TiAl3 [I4/mmm, No. 139], unsupported (112) film with a thickness of 0.23 nm, made, D022 structure, 1 atomic layer, 300 K, current along [1-10] by RPBE on rescaled r²SCAN geometries (remark: not checked against measurements) → ballistic conductance per unit width G/W 2.62 G₀/nm, area-normalized ballistic conductance 0.876 ×10¹⁵ S/m², ballistic conductance per unit area relative to bulk 1.83, σ/σ_bulk (same constant τ) 1.99, percentage of ballistic conductance carried by majority-spin electrons 41 %
Ni(acac)2 adsorbed on Al/Ni-terminated NiAl(110) precovered with 1.2 acac per nm², 1.64 nm² cell, acac: acetylacetonate by rev-vdW-DF2 (remark: this method missed its lab check on clean surfaces) → adsorption energy E_ads (negative = bound) -1.72 eV, shift in adsorption energy vs. the clean surface (positive if weaker) 0.05 eV
Si (Fd-3m) substitutionally doped with 1.5×10²¹ cm⁻³ Bi (3.12 at.%), periodic array of neutral dopants, at the undoped r2SCAN lattice, no spin-orbit coupling by HSE06 on r²SCAN geometries (remark: this method missed its lab check) → calculated energy gap change due to doping, between the band edges of host character -0.167 eV
zinc-blende GaP, C_Ga center, charge -1, C relaxed off the site, no free-carrier scattering, 1e20 defects/cm³ by r²SCAN + T-matrix and Boltzmann transport (remark: this method missed its lab check on dopants that give free carriers; the defect's scattering is probably a little low) → average rate of phonon scattering by defects at 0.5 THz 0.021 ns⁻¹, average rate of phonon scattering by defects at 1 THz 0.39 ns⁻¹, average rate of phonon scattering by defects at 1.5 THz 2.8 ns⁻¹, average rate of phonon scattering by defects at 2 THz 18 ns⁻¹, average rate of phonon scattering by defects at 3 THz 59 ns⁻¹
bare (010) surface plane of NiSi (Pnma indexing, shortest cell edge along b), reaction MoCl5 → MoCl4* + Cl* at a full inhibitor layer of (dimethylamino)trimethylsilane (bound by SiMe3(NMe2) → SiC5H14N* + ½ H2; 0.9 per nm²), 1.13 nm² cell, gas at 10 Pa by transition-state theory on r²SCAN+rVV10 (remark: not checked against measurements; an unconfirmed saddle; other bonds change too; the slab has a lower form; with estimated vibrations) → log10(k_−1/s⁻¹) for the reverse step at 400 °C 9.6
phosphosilicate glass (PSG) with P:Si = 1:8 (Si32P4O74 model), reaction P=O + NH3 → P(NH2)-OH of one molecule with one P=O bond, at one 1.45 Å bond picked for a low transition state and for a low product, with the attacked P bonded to 4 O, and the double bond's O to 1 P by r²SCAN+rVV10 (remark: this method missed its lab check on reaction energies; the glass is a bond-switching model) → reaction energy relative to the gas-phase molecule and the pristine glass (negative = exothermic) -0.03 eV
HfSiO4 [I41/amd], interstitial B, in the lowest form on its migration path by DFT (PBEsol) (remark: a rival form or path lies close; not checked against measurements) → relaxation volume in charge state -1 with the Fermi level at the valence band maximum 12.0 Å³, relaxation volume of the defect with charge -1, electron chemical potential at the CBM 8.4 Å³
amorphous InZnO_x (In/Zn = 5/1), Zn atom (neighbours O at 1.88, 1.98, 1.98 and 2.05 Å; H at 1.75 Å; nearest metal In at 2.91 Å; 1.75 Å from the defect) at interstitial H (charge 0; as H on metal; nearest metals Zn at 1.7 Å, In at 2.1 Å, In at 3.0 Å, In at 3.1 Å and In at 3.2 Å) by LAK on r²SCAN geometries (remark: a learned potential made the glass; the structure isn't a minimum in HSE06; this form is never the stable one in HSE06) → integrated s spin density within the atom's PAW sphere -0.017 electrons, on-site p spin magnetisation within the PAW radius -0.014 electrons, d contribution to the atomic spin moment inside the PAW sphere 0.109 electrons
SiO2 on the polar faces of 4H-SiC (model 2), C dangling bond (backed by three Si) (charge -1; 0.8 Å into the 4H-SiC from the interface at the C face (000-1) of 4H-SiC; nearest its centre are C at 0.0 Å, Si at 1.8 Å and Si at 1.8 Å) in a stack by PBEsol on HSE06 geometries (remark: atoms' shifts narrowly missed their lab check; one small model of the interface) → defect-induced C 1s BE shift in the initial-state approximation (one atom, 0.0 Å from the defect center) -1.76 eV, defect-induced Si 2p core-level binding energy shift (initial-state approximation, mean of 3 atoms at 1.8 Å from the defect centre) -0.88 eV, defect-induced Si 2p BE shift in the initial-state approximation (one atom, 3.0 Å from the defect center) -0.47 eV, defect-induced initial-state C 1s binding-energy shift averaged over 2 atoms 3.0 Å from the defect center (lower-valued of 2 site types at that distance) -0.63 eV, change in C 1s binding energy on introducing the defect (initial-state model, 2-atom average for the higher-valued of 2 kinds of site 3.0 Å from the defect centre) -0.54 eV, defect-induced C 1s core-level binding energy shift (initial-state approximation, single atom at 3.1 Å from the defect centre, lower-valued of 2 groups there) -0.61 eV
oxygen vacancy near the a-Al2O3/a-InGaZn4O7 interface, 3.9 Å into the amorphous Al2O3 from interface 2, at a site bonded to 4 Al by TASK (remark: one site in one model; a nearby site is lower; a lower state of another sort isn't counted; a lower structure may be missing; the same calculation in HSE06 missed its lab check) → effective electron correlation energy, U_eff, of the defect in charge state +1 -0.43 eV
ligand-exchange intermediate for Rh(CH2CHCH2)3(g) + Al(C2H5)3(g) → Rh(CH2CHCH2)2(C2H5)(g) + Al(CH2CHCH2)(C2H5)2(g), singlet, with both the old and the new bonds by ωB97M-V//ωB97X-D3(BJ) (remark: not checked against measurements) → enthalpy change from the free reactants at 298 K -6.6 kJ/mol
gaseous NI⁻, quartet, in loosely held pieces, anion of: nitrogen monoiodide by PBE0-D3(BJ)//ωB97X-D3(BJ) → electronic energy of the doublet relative to the quartet 0.27 eV
gaseous AlMe3(AsH3)⁻, doublet, in loosely held pieces, anion of: (arsine)trimethylaluminium by ωB97X-D3(BJ) → Hirshfeld charge of the aluminum atom 0.35 e, Hirshfeld spin population ρ_spin(Al) 0.09
Ge [Fd-3m, No. 227], Ag interstitial at the (111) intrinsic stacking fault, charge +1 by HSE06 on r²SCAN geometries (VASP) (remark: not checked against measurements) → segregation energy for the most stable site in the planar fault, with negative values meaning binding -0.249 eV
Li2Sr3 [P42/mnm], r2SCAN structure by LAK + Boltzmann transport with a constant mean free path (remark: not checked against measurements; the structure isn't fully relaxed) → transverse orbital magnetoresistance Δρ/ρ at Bλ = 100 T nm (averaged over three axes) 8.8 %, transverse orbital magnetoresistance Δρ/ρ at Bλ = 1000 T nm (averaged over three axes) 140 %, longitudinal orbital magnetoresistance Δρ/ρ at Bℓ = 100 T nm, averaged over three axes 5.3 %, longitudinal orbital magnetoresistance Δρ/ρ at Bℓ = 1000 T nm, averaged over three axes 49 %
tetragonal BaTiO3(001) thin film (space group P4mm) with platinum (001) top and bottom electrodes shorted together, 17 cation planes thick, ending in BaO, at -3% biaxial strain, fcc Pt strained to fit the film, single domain, planes counted from the interface that the polarization points away from by r²SCAN+rVV10 (remark: not checked against measurements; an interface reacted) → mean QTAIM charge of the cations in cation plane 13 1.56 e, mean QTAIM charge of the cations in cation plane 14 2.27 e, mean QTAIM charge of the cations in cation plane 15 1.56 e, mean QTAIM charge of the cations in cation plane 16 2.26 e, mean QTAIM charge of the cations in cation plane 17 1.53 e
one ruthenium atom incorporated on the nickel sublattice of NiSi2 at 0.7 Å below the silicon-terminated (111) face by RPBE on rescaled rev-vdW-DF2 geometries (remark: the same calculation in rev-vdW-DF2 missed its lab check on pure metals) → formation energy of substitutional Ru on the Ni site, referenced to solid Ru and ferromagnetic solid Ni -0.18 eV, E_segr from a like site at 3.8 Å depth to this site (negative if exothermic) 0.20 eV
anatase TiO2, Ce_Ti center by r²SCAN with HSE06 band edges (remark: less sure for a partly filled d or f shell; the carriers may be the host's own; a charge may not be stable; the host's gap is unsure; not checked against measurements) → charge-state transition level (3+/2+) referenced to the VBM 0.66 eV, charge-state transition level (3+/2+) under the CBM 2.97 eV, charge-state transition level (2+/0) referenced to the VBM 0.82 eV, charge-state transition level (2+/0) under the CBM 2.81 eV
the aqueous cleavage of the Si-O bond of Si(OH)2F-OSiH3 (a cluster model of SiO2) by HF with H3PO4, 3 further explicit waters, etchant at 1 mol/L, its parts already together, associative path by LC-ωPBE-D3(BJ)/SMD//B3LYP-D4 (remark: this method missed its lab check; the change with temperature is unreliable) → log₁₀(k_TST/s⁻¹) per bond (80 °C, [preassociated etchant] = 1 M) 4.0, log₁₀(k_TST/s⁻¹) per bond (160 °C, [preassociated etchant] = 1 M) 3.6
N on Cl's site in free-standing monolayer ZrNCl (β) by HSE06 hybrid DFT (remark: one charge is never the lowest in HSE06 (negative U); such values missed their lab check) → charge-state transition level (0/−) referenced to the VBM 2.50 eV, charge-state transition level (0/−) under the CBM 0.39 eV, vacuum-referenced (0/-1) charge transition level -4.93 eV, charge-state transition level (−/2−) referenced to the VBM 1.79 eV, charge-state transition level (−/2−) under the CBM 1.11 eV, vacuum-referenced (-1/-2) charge transition level -5.64 eV
a free-standing (010) film of 2 cation layers cut from non-polar orthorhombic (Pbcn) Hf0.5Zr0.5O2, indexed on a 4.9 × 5.7 × 5.2 Å cell, Hf and Zr in alternate planes, bare by HSE06 on r²SCAN+rVV10 geometries (remark: not checked against measurements) → bulk energy of the parent phase with respect to monoclinic P21/c bulk 84.1 meV per cation
the aqueous conversion of [Zr(HPO4)(OH)3(H2O)2]⁻ (distorted octahedral, singlet, ligand bound by 1 phosphoryl O, protonated at phosphoryl O) to [Zr(H2PO4)(OH)4(H2O)]⁻ (octahedral, singlet, ligand bound by 1 phosphoryl O, protonated at phosphoryl O ×2), balanced by liquid water; ligand, in any protonation state: phosphate by r²SCAN-D4/SMD//B3LYP-D4 with no outer waters (remark: not checked against measurements) → standard Gibbs energy difference (products − reactants) at 25 °C 9.8 kJ/mol
amorphous InZnO_x (In/Zn = 1/1), In atom (bonded to 5 O at 2.07 to 2.18 Å), defect-free, quenched sample 3 by r²SCAN with semicore states (remark: such values missed their lab check, which had only other elements; a learned potential made the glass) → ¹¹⁵In quadrupole coupling C_Q (eQV_zz/h) 304 MHz
clean Si(001)-2x1 with its in-plane lattice constant changed by −1.5%, reaction SiH2Cl2(g) → SiHCl2* + H* (dissociative adsorption) at the two atoms of one dimer (bare Si and bare Si), 2.29 nm² cell by rev-vdW-DF2//r²SCAN+rVV10 (remark: not checked against measurements) → adsorption energy before reaction (negative if bound) -0.46 eV, reaction energy relative to the separated reactants -2.16 eV
RuAl(110) (clean surface), surface Ru atom (bonded to 6 Al and 4 Ru, and to C and Al of the adsorbate; 0.2 Å above the adsorbate-free surface's top heavy atom) beside intact adsorbed AlMe2(OiPr), coverage 1.00 per nm² by RPBE ΔSCF on r²SCAN+rVV10 geometries (remark: its lab check passed, but had no case like this; at best metastable, as a reacted form is lower) → XPS chemical shift of Ru 3d5/2 from the substrate component 0.18 eV
reaction WO2Br(g) + e⁻ → WOBr⁻(g) + O(g) by B2GP-PLYP-D3(BJ)//ωB97X-D3(BJ) (remark: not checked against measurements; a ground state's spin is unsure) → thermochemical onset at 0 K 5.44 eV
organosilica glass (SiCOH) with Si:CH3 = 3:1 (model composition Si30C10O55H30), reaction Si-CH3 + HF → Si-F + CH4 of one molecule with one Si-CH3 bond, at one 1.83 Å bond picked as typical, with the attacked Si bonded to 3 O and 1 C, and the leaving C to 3 H and 1 Si at angles of 110°, 111° and 112° to the bond, at the transition state by r²SCAN+rVV10 (remark: the glass is a bond-switching model) → imaginary vibrational frequency with the remaining glass atoms frozen 695 cm⁻¹, d(Si–C) between the attacked and leaving atoms 2.07 Å, Si–F_mol distance at the attacked Si 1.92 Å, internuclear distance r from the transferred H to the F of the attacking molecule 1.24 Å, leaving C–transferred H separation 1.29 Å
amorphous multicomponent oxide with In, Ga and Zn cations in a mole ratio of 2:1:2, O atom (bonded to 1 Ga and 2 Zn at 1.82 to 1.96 Å), defect-free, quenched sample 2 by r2SCAN meta-GGA (remark: such values missed their lab check; a learned potential made the glass) → ¹⁷O C_Q -3.68 MHz, quadrupolar asymmetry 0.89
a free-standing (-111) film of 5 cation layers cut from monoclinic (P21/c) ZrO2, with 2 × (O replaced by NH) on each face per 44 Å² cell by r²SCAN+rVV10 (remark: not checked against measurements) → mean bond length in cation plane 1 from each surface, averaged over both sides 2.152 Å, mean bond length in cation plane 2 from each surface, averaged over both sides 2.145 Å, mean bond length in cation plane 3 from each surface, averaged over both sides 2.140 Å
the gas-phase dissociation CHClBrI⁺ (rearranged) → CClBrI⁺ + H by ωB97M-V//ωB97X-D3(BJ) (remark: not checked against measurements) → energy of dissociation at 0 K 2.11 eV
HCl adsorption complex on clean Nb(110), coverage 0.81 per nm², reacted: split into Cl (on Nb) and H (on Nb), 1 Cl-H bond opened by vdW-DF2 (remark: the same calculation in r2SCAN+rVV10 missed its lab check; other products may be lower) → reactive adsorption energy relative to the gas-phase molecule (negative = exothermic) -3.17 eV
(101) surface of α-cristobalite SiO2 with 4.9 fluorine atoms per square nanometer, etch step (*O)2SiF2 + CF4(g) → (*O)SiF3 + *OCF3 (CF4 breaking the Si-O back bond; once the site has reacted with 1 HF), 1.63 nm² cell by transition-state theory on RPBE//r²SCAN+rVV10 (remark: r2SCAN+rVV10 missed its lab check on barriers) → log10 of the rate of passage through the TS in s⁻¹ per free site from the gas-phase reactant at 1 Torr and 25 °C -64.3, log10 of the rate of passage through the TS in s⁻¹ per free site from the gas-phase reactant at 1 Torr and 250 °C -36.0, log10 of the rate of passage through the TS in s⁻¹ per free site from the gas-phase reactant at 1 Torr and 600 °C -20.8